Computed values

disilicon dinitride oxide (No. 36), Cr dopant on a Si site (CrSi), charge -2, spin 2, about C1 symmetry, nucleus: N with 2 Si at 1.65 Å and 1 Cr at 2.02 Å, 2.02 Å from the atom with the most spin
functional: HSE06
principal ¹⁴N hyperfine value (smallest in size): -2.54 MHz
principal ¹⁴N hyperfine value (middle in size): -3.18 MHz
principal ¹⁴N hyperfine value (largest in size): -3.32 MHz
core-polarization part of the isotropic ¹⁴N hyperfine coupling: 0.03 MHz